am-InGaZnO4, In atom (neighbours O at 2.05, 2.07, 2.16 and 2.18 Å; nearest metal Ga at 3.03 Å; 2.17 Å from the defect) at an O vacancy (charge +1; the missing O was bonded to 1 In, 1 Ga and 1 Zn; nearest metals Ga at 1.7 Å, Zn at 2.1 Å, In at 2.2 Å, Zn at 2.8 Å and Zn at 3.0 Å) by DFT-r2SCAN (remark: not checked against measurements; a learned potential made the glass; this method's Ga and In couplings were 30 to 70% too small in two measured radicals; the isotropic part lacks core polarization; this form is never the stable one in HSE06) -> isotropic hyperfine constant A_iso of ¹¹⁵In 337 MHz, smallest-magnitude principal value of the ¹¹⁵In hyperfine tensor 313 MHz, ¹¹⁵In hyperfine coupling tensor principal component (intermediate in magnitude) 320 MHz, largest-magnitude eigenvalue of the In-115 hyperfine matrix 379 MHz